r2SCAN predicts that a (21-30)-oriented surface of rhabdophane-type LaPO4 (terminated by O (out of La2P2O2), with LaPO3 (out of LaPO6), O, LaPO2 (out of La2P2O2), O, LaPO5 (out of LaPO6) and O beneath, from the bulk band edges) has an ionization energy of 7.58 eV.

r2SCAN+rVV10 with HSE06 band edges predicts that P on Se's site in Te2Se in P63mc has a trap level Et − Ev (+/−) of 0.18 eV and a trap depth Ec − Et (+/−) of 0.62 eV.